Task: estimate the DFT-HSE06 result for TiNb2Cu [P4mm] (remark: doubtful: it includes the strain energy of another functional's geometry).
Answer: ΔE_f 0.07 eV/atom

Task: estimate the DFT-PBEsol result for ScCr5N6 [C2/m] (pressure: 4 GPa).
Answer: computed band-gap energy 0.00 eV

Q: What does SCAN give for ThSF2 [Pmmn]?
A: The ΔE_f is -3.68 eV/atom.

Task: estimate the DFT-r2SCAN result for CuAlF6 [R-3].
Answer: maximum local spin moment 1.205 μ_B

Task: estimate the DFT-r2SCAN result for orthorhombic TiNiSi [Pnma] (+2.4% shear, axes [010] and [001]).
Answer: electronic density of states near the Fermi level (within about 0.4 eV) 0.478 states/eV per atom, E(ε) − E(0) 2.918 meV/atom and τ_shear 3.003 GPa

Task: estimate the r2SCAN+D3(BJ) result for C16H30Si2 [P-1] (at 2 GPa).
Answer: lowest optical phonon frequency at Γ (imaginary shown as negative) 70.43 1/cm

Task: estimate the DFT-PBEsol result for Mg2HgSe3 [C2/m].
Answer: ΔE_f -0.83 eV/atom

Q: What does DFT-PBEsol give for ordered Ta0.75Nb0.25FeCoGa [P-43m] (pressure: 2 GPa)?
A: The mean atomic volume is 12.5 Å3/atom.

Task: estimate the GW (G0W0@HSE06) result for ordered SrTe0.5Se0.5 [P4/mmm].
Answer: computed minimum direct energy gap 2.098 eV

Task: estimate the DFT-HSE06 result for NaCuMnSe2 [Cm].
Answer: maximum local spin moment 4.387 μ_B

Q: What does SevenNet-0 (machine-learned potential) give for LaCdPO [R-3m]?
A: The c44 is 31.01 GPa, the Poisson's ratio (Voigt–Reuss–Hill average) is 0.324, the aggregate compressional wave velocity V_P is 4.355 km s⁻¹, the transverse acoustic velocity v_T in polycrystalline form is 2.222 km s⁻¹ and the Debye temperature derived from elastic moduli is 270.4 K.

Q: What does DFT-r2SCAN give for CsPo [Pbam] (+1% biaxial strain in the (001) plane)?
A: The electron effective mass is 0.78 mₑ.

Q: What does TM give for BaSbAs [P21/m] (remark: doubtful: it includes the strain energy of another functional's geometry)?
A: The ΔE_f is -0.86 eV/atom.

Experiment gives MnO (Fm-3m) at ambient pressure a band gap of 3.6 eV (298 K).
Task: estimate the DFT-HSE06 result for MnO [Cm] (pressure: 8 GPa).
Answer: computed band-gap energy 1.94 eV

Task: estimate the HSE03 result for TiVInC [P63mc].
Answer: mean atomic volume 14.0 Å3/atom

Task: estimate the MS0 result for Co3Pd [P-6m2] (in the ferromagnetic phase).
Answer: ΔE_f -0.06 eV/atom